Simulation summary

SrMgZnN<sub>2</sub> [P2/c]
functional: PBE0
calculated E<sub>g</sub>^dir: 2.844 eV

Al5InAs3P3 [P1], +3.6% uniaxial strain along [100], other dimensions held
functional: PBE+D3(BJ)
calculated E<sub>g</sub>^dir: 1.695 eV

SiSn [P6<sub>3</sub>mc]
functional: GW (G0W0@PBE)
calculated E<sub>g</sub>^dir: 0.485 eV

BaPbSn<sub>2</sub>O<sub>6</sub> [Pmm2], under biaxial strain of +2% in the (100) plane
functional: GGA-PBE
calculated E<sub>g</sub>^dir: 0.974 eV

GeSc4Te7 [P-3m1], -1.6% biaxial strain in the (0001) plane
functional: LDA (VWN)
calculated E<sub>g</sub>^dir: 0.948 eV

MgZnSSe [P3m1], under biaxial strain of +3% in the (0001) plane
functional: revPBE
calculated E<sub>g</sub>^dir: 1.648 eV

SrTiO<sub>3</sub> [P4mm]
functional: GW (G0W0@PBE)
calculated E<sub>g</sub>^dir: 3.800 eV
expt.: SrTiO3 (cubic perovskite, Pm-3m): smallest direct gap = 3.75 eV

RbScF4 [P4/mbm], on the lattice of RbAlF4
functional: PBE0
calculated E<sub>g</sub>^dir: 9.708 eV

SiSe<sub>2</sub> [P3<sub>1</sub>21]
functional: PBE0
calculated E<sub>g</sub>^dir: 3.207 eV

Ge2SbScTe5 [P3m1]
functional: rev-vdW-DF2
calculated E<sub>g</sub>^dir: 0.421 eV

SrGaAlTe<sub>4</sub> [I222]
functional: HSE06@PBE
remark: doubtful
calculated E<sub>g</sub>^dir: 1.594 eV

tetragonal KNbO<sub>3</sub>
functional: MS2
calculated E<sub>g</sub>^dir: 2.750 eV

HfTi<sub>2</sub>O<sub>6</sub> [C222], under an applied pressure of 4 GPa
functional: GGA-PBE
calculated E<sub>g</sub>^dir: 4.014 eV

normal spinel MgIn<sub>2</sub>O<sub>4</sub>
functional: SCAN
calculated E<sub>g</sub>^dir: 2.522 eV

MgBe<sub>2</sub>N<sub>2</sub> [P-3m1]
functional: HSE06@PBE
calculated E<sub>g</sub>^dir: 6.505 eV

Ca<sub>2</sub>TiSnO<sub>6</sub> [P4mm]
functional: GW (G0W0@PBE)
calculated E<sub>g</sub>^dir: 4.098 eV